{"formula": "Zr4CN3", "sg": "Pmmm, No. 47", "xc": "r2SCAN meta-GGA", "density of states N(E) averaged over approximately EF ± 0.2 eV [states/eV per atom]": 0.310}
{"formula": "MgFeNi2C", "sg": "P4/mmm", "xc": "MVS", "density of states N(E) averaged over approximately EF ± 0.2 eV [states/eV per atom]": 0.745, "DOS spin polarization near EF [%]": -9.04, "largest on-site spin moment [Bohr magnetons]": 2.490}
{"formula": "La3YO", "sg": "Pm-3m, No. 221", "case": "using the La3InO cell parameters", "xc": "r²SCAN+SOC", "remark": "doubtful", "density of states N(E) averaged over approximately EF ± 0.2 eV [states/eV per atom]": 0.749}
{"formula": "YScCu2Ga2", "sg": "P-3m1, No. 164", "xc": "r²SCAN+D3(BJ)-ATM", "density of states N(E) averaged over approximately EF ± 0.2 eV [states/eV per atom]": 0.381}